| Formula | Symmetry | System | Functional | Remark | Result |
|---|---|---|---|---|---|
| TaNbAl2 | P4/mmm | W substituting for Ta, 1 in 8 | r2SCAN | - | substitution energy 0.70 eV |
| CdZnSe$_{2}$ | Pmn2$_{1}$ | - | HSE12s | - | electron effective mass 0.13 m_e |
| Sr$_{2}$Cu$_{3}$S$_{5}$ | Immm | - | PBEsol+DMFT | - | computed band gap 0.00 eV |
| TaGe$_{2}$ | P3$_{2}$12 | Zn$_{Ge}$, 1 in 18 | HSE06 | doubtful: the average over energy may be far from the value at the Fermi level itself, and can even change the other way | density of states within about 0.4 eV of the Fermi level 0.245 states/eV per atom |
| K$_{2}$MoOF$_{5}$ | I4mm | - | LDA | - | magnetic moment 0.11 μB/atom |
| TiCr2 | Fd-3m | Y substituting for Ti, 1 in 8 | r2SCAN+rVV10 | - | density of states within about 0.4 eV of the Fermi level 0.727 states/eV per atom |
| (100) Sc$_{2}$Pt$_{2}$Ga surface | Immm | 4.2 Å film | HSE06 | - | density of states within about 0.2 eV of the Fermi level 0.533 states/eV per atom |
| Cu$_{2}$HgSiS$_{2}$Se$_{2}$ | Fmm2 | Ge$_{Si}$, 1 in 4 | r2SCAN | - | lattice constant a 7.931 Å; lattice constant b 7.976 Å; lattice constant c 10.63 Å; mean distance from the doped site to its 4 nearest neighbours 2.322 Å; change in volume per atom 0.812 % |
| Ca4Cd2AsPSb2 | Cm | - | PET-OMAD-S (machine-learned potential) | - | volume 26.4 Å³/atom |
| (100) TaCo$_{3}$ surface | I4/mmm | 7.2 Å film | SevenNet-0 (machine-learned potential) | - | surface energy 2.27 J/m2 |
| (001) foordite SnNb$_{2}$O$_{6}$ surface | - | 11.1 Å film | r2SCAN | - | ionization potential 6.89 eV |
| (11$\bar{2}$0) CsNaPH surface | P3m1 | 15.2 Å film | HISS | - | ionization potential 3.38 eV |